DFT results

| Formula | Symmetry | Case | Theory | Result | measured |
|---|---|---|---|---|---|
| RuCo5Cu2 | P-6m2 | - | PBEsol | a-axis lattice constant 2.510 angstrom; c-axis length 16.34 angstrom | - |
| CuInSi2O6 | R3 | - | r²SCAN | a-axis lattice constant 4.802 angstrom; c-axis length 14.68 angstrom | - |
| GdAu2In | Fm-3m | - | PBEsol | a-axis lattice constant 6.926 angstrom | a = 6.94 Å (Heusler type, 298 K, cubic cell doubled relative to CsCl cell) |
| PbZnO2 | P4mm | - | r²SCAN+rVV10 | a-axis lattice constant 3.972 angstrom; c-axis length 13.05 angstrom; density 7.371 g/cm^3; average distance from each atom to its closest neighbor 2.137 angstrom; average spacing between adjacent layers 13.05 angstrom | - |
| Y3Ru2Al9 | Immm | Ga-for-Al substitution (8-fold site), 1 in 18 | r²SCAN | a-axis lattice constant 4.310 angstrom; unit-cell parameter b 9.539 angstrom; c-axis length 12.41 angstrom; average distance from the dopant site to its 8 nearest neighbors 2.652 angstrom; per-atom volume change ΔV/V_0 -0.099 % | - |
| ordered Zn0.25Cd0.75Se | P-43m | In-for-Zn substitution, 1 in 4 | r²SCAN | a-axis lattice constant 6.074 angstrom; average distance from the dopant site to its 4 nearest neighbors 2.667 angstrom; per-atom volume change ΔV/V_0 2.615 % | - |
| LaRh6Sn4 | P-6m2 | - | r²SCAN | a-axis lattice constant 7.578 angstrom; c-axis length 4.080 angstrom | - |
| Ni9ZnGa2 | P4/mmm | - | r²SCAN | a-axis lattice constant 3.539 angstrom; c-axis length 10.60 angstrom | - |
| CaCoPdGe2 | I-4m2 | - | PBEsol | a-axis lattice constant 4.073 angstrom; c-axis length 10.28 angstrom; density 6.829 g/cm^3; average distance from each atom to its closest neighbor 2.558 angstrom; smallest interatomic separation 2.410 angstrom | - |
| MoNi8 | I4/mmm | - | PBEsol | a-axis lattice constant 7.435 angstrom; c-axis length 3.524 angstrom; density 9.640 g/cm^3; average distance from each atom to its closest neighbor 2.472 angstrom; smallest interatomic separation 2.467 angstrom | - |
| TiFeIrGa | F-43m | - | r²SCAN | a-axis lattice constant 5.956 angstrom; density 11.50 g/cm^3; average distance from each atom to its closest neighbor 2.579 angstrom; smallest interatomic separation 2.579 angstrom | - |
| half-Heusler CePtBi | - | Pd-for-Pt substitution, 1 in 8 | PBEsol | a-axis lattice constant 6.760 angstrom; average distance from the dopant site to its 8 nearest neighbors 2.925 angstrom; per-atom volume change ΔV/V_0 -0.113 % | - |
| AgCd2AlTe4 | I-42m | Sb-for-Te substitution, 1 in 16 | r²SCAN | a-axis lattice constant 6.436 angstrom; c-axis length 12.71 angstrom; average distance from the dopant site to its 4 nearest neighbors 2.734 angstrom; per-atom volume change ΔV/V_0 -0.153 % | - |
| tantalum diboride | P-3m1 | - | r²SCAN | a-axis lattice constant 3.087 angstrom; c-axis length 3.313 angstrom | - |
| 4H-zinc sulfide | P63mc | Sn-for-Zn substitution (site 1 of 2), 6.25% Sn | HSE06 | a-axis lattice constant 3.859 angstrom; c-axis length 12.81 angstrom; average distance from the dopant site to its 4 nearest neighbors 2.694 angstrom; per-atom volume change ΔV/V_0 3.366 % | - |
| Nb5Mn4Ru | P4/mmm | Ni-for-Ru substitution, 1 in 4 | r²SCAN | a-axis lattice constant 3.063 angstrom; c-axis length 15.41 angstrom; average distance from the dopant site to its 14 nearest neighbors 2.865 angstrom; per-atom volume change ΔV/V_0 -0.399 % | - |